Computed values

formula  symmetry  theory  remark  result
beta-nickel diarsenide  -  PET-OMat-S (machine-learned potential)  -  formation energy -0.26 eV per atom
tetragonal AgCu2Ga  #123  SCAN  -  calculated band gap 0.00 eV
orthorhombic Rb2PdF3Br  #38  PBEsol  -  static dielectric constant 6.0
tetragonal K2Mg2SbBi  #99  PBEsol+D3(BJ)  doubtful: it includes the strain energy of another functional's geometry  formation energy -0.55 eV per atom
triclinic ordered In0.5Al0.25Ga0.25Te0.5Se0.5  #1  LDA  -  volume 27.0 Å³ per atom
tetragonal Be4ZnSe5  #119  PBEsol  -  elastic Debye temperature 402.2 K
hexagonal Fe3Cu  #194  MVS  -  calculated band gap 0.00 eV
rhombohedral ordered InP0.25As0.5Sb0.25  #160  r2SCAN  without LO-TO splitting  highest zone-center phonon 309 cm⁻¹